Computed values

[DFT (PBEsol)] orthorhombic AcBr2I in Cmcm, orthorhombic: polycrystalline transverse sound velocity = 1.586 km s⁻¹, θD from the mean sound velocity = 164.3 K
[HSE12] monoclinic Cd2VO4 in C2/m, monoclinic: Voigt–Reuss–Hill shear modulus = 41.92 GPa, Young's modulus E in the Hill approximation = 114.4 GPa, ω_max(Γ) of the simulation cell = 740.1 1/cm, maximum site-projected spin moment = 0.866 Bohr magnetons, Poisson's ratio (Hill) = 0.365, polycrystalline longitudinal elastic wave velocity vl = 5.663 km s⁻¹
[PBEsol+DMFT] orthorhombic RuAu5 in Cmmm, orthorhombic: maximum long-time d-shell magnetic moment in the paramagnetic phase = 1.025 Bohr magnetons, largest unscreened (instantaneous) d-shell local moment = 1.788 Bohr magnetons, mass enhancement m*/m = 1.780
[r2SCAN meta-GGA] alpha-ThSi2-type lanthanum digermanide in I41/amd, tetragonal, +0.5% uniaxial deformation along [001]: cell parameter a = 4.295 angstrom, lattice constant c = 15.71 angstrom, density = 6.514 g/cm3, mean NN distance = 2.793 angstrom, shortest Ge nearest-neighbour distance = 2.542 angstrom, distance from Ge to its farthest first-shell neighbor = 2.567 angstrom [experiment: unstrained LaGe2 (α-ThSi2 type, I41/amd): a = 4.321, c = 14.209 Å, density 7.059 g/cm³ (pycnometric)]
[MACE-MPA-0 (machine-learned potential)] hexagonal Ti2AlO in P63/mmc, hexagonal: K0 = 167 GPa
[HSE06 hybrid DFT] tetragonal MgCdGe2As4 in I-4, tetragonal, pressure: 3 GPa: mean atomic volume = 24 Å^3/atom
[MACE-MPA-0 (machine-learned potential)] orthorhombic CuInNO in Pmc21, orthorhombic: mean atomic volume = 14 Å^3/atom
[r2SCAN meta-GGA] hexagonal SrAu5 in P6/mmm, hexagonal: formation energy from the elements = -0.5 eV/atom
[DFT-LDA] rhombohedral Mg3ZnS2Te2 in R3m, rhombohedral: hole conductivity effective mass (directional harmonic mean) = 0.292 m₀
[DFT (PBEsol)] EuIr2Ge2 in I4/mmm: mean atomic volume = 18 Å^3/atom
[DFT (PBEsol)] beta1-Cu3Al in Fm-3m, cubic, -1% biaxial strain parallel to (111): mean atomic volume = 12 Å^3/atom
[DFT (PBEsol)] Cs2Au2HfSe3S in P1, on the lattice of Cs2Ag2HfSe3S (remark: without LO-TO splitting): ω_max(Γ) = 341 1/cm
[HSE06 hybrid DFT] rhombohedral AcGaF6 in R-3m, rhombohedral: mean atomic volume = 13 Å^3/atom
[HSE12] tetragonal Cs2SrMgBi2 in P-4m2, tetragonal: θD from the mean sound velocity = 124.7 K
[r2SCAN+SOC] monoclinic Sc6Si2Te3Se in C2, monoclinic: formation energy from the elements = -1.3 eV/atom
[DFT (PBEsol)] hexagonal RhCu2 in P-62m, hexagonal: elastic stiffness coefficient c13 = 138.2 GPa, elastic stiffness coefficient c33 = 316.5 GPa, elastic stiffness coefficient c44 = 7.69 GPa, maximum site-projected spin moment = 0.109 Bohr magnetons, Poisson's ratio (Hill) = 0.436
[EAM (force field)] cubic copper (Cu) in Fm-3m, cubic, -1% uniaxial deformation along [110]: strain-induced change in total energy = 0.507 meV/atom, σ (uniaxial, tension positive) = -1.401 GPa
[HSE06 hybrid DFT] monoclinic GaAlTe3 in Cc, monoclinic: average nearest-neighbor distance around Te (CN = 2) = 2.628 angstrom
[DFT (PBEsol)] trigonal BaSr2As2 in P-3m1, trigonal: Voigt–Reuss–Hill shear modulus = 14.71 GPa, Young's modulus E in the Hill approximation = 38.00 GPa, elastic stiffness coefficient c11 = 59.84 GPa, elastic stiffness coefficient c12 = 28.91 GPa, elastic stiffness coefficient c13 = 26.61 GPa
[r2SCAN meta-GGA] Ca2AuCuP2 in P-6m2: mean atomic volume = 20 Å^3/atom
[HSE06 hybrid DFT] GaTaO4 in Cmmm (remark: without LO-TO splitting): ω_max(Γ) = 847 1/cm
[HSE12] tetragonal Y4In2O in I4/mmm, tetragonal (remark: doubtful: the average over energy may be far from the value at the Fermi level itself, and can even change the other way): D(E) averaged from about 0.2 eV below to about 0.2 eV above EF = 0.128 states/eV per atom
[HSE12] trigonal Ga4P2AsSb in P3m1, trigonal: theoretical band gap = 0.5 eV
[DFT (PBEsol)] rhombohedral AuAgF6 in R-3, rhombohedral (remark: doubtful: two programs disagree under PBEsol): theoretical band gap = 0.6 eV
[DD-RSH-CAM+SOC] RbTlBa2Cl6 in R3: theoretical band gap = 7.1 eV
[PBE0] In2NP in P3m1, at 1.5 GPa: theoretical lowest direct band-gap energy E_dir = 0.421 eV
[PET-OMat-S (machine-learned potential)] hexagonal SrPdZn in P-6m2, hexagonal (remark: without LO-TO splitting): ω_max(Γ) = 179 1/cm
[WC] CdSe in P42/mnm, +2.4% shear strain between [110] and [001] (remark: without LO-TO splitting): ω_max(Γ) = 206 1/cm
[DFT (PBEsol)] Mg2SnSiN4 in I-42m, at 15 GPa (remark: without LO-TO splitting): ω_max(Γ) = 864 1/cm
[rev-vdW-DF2] trigonal ScCu2YO4 in P-3m1, trigonal (remark: doubtful): hole conductivity effective mass (directional harmonic mean) = 6.870 m₀
[r2SCAN meta-GGA] orthorhombic Pb2BiInS5 in Cmc21, orthorhombic: softest optical mode frequency at q = 0 (negative if unstable) = 12.37 1/cm
[r2SCAN meta-GGA] Pb2CGe in I-42d: mean atomic volume = 25 Å^3/atom